{"formula": "interstitial O near the interface of amorphous SiO2 on amorphous InGaZnO4 (model 2)", "case": "6.3 Å into the amorphous InGaZnO4 from interface 2, bonded to 1 Ga + 1 In + 1 Zn at charge +2, bonded to 1 Ga + 1 In + 1 Zn at charge -2", "xc": "TASK", "remark": "one site in one model; a metastable level in HSE06; the glass itself may hold the carrier; the defect moves or rebonds away from this site; not converged with the cell's size; its depth differs with its charge; the same calculation in HSE06 missed its lab check", "thermodynamic transition level ε(-1/-2) relative to the valence band maximum of amorphous InGaZnO4 [eV]": 0.59}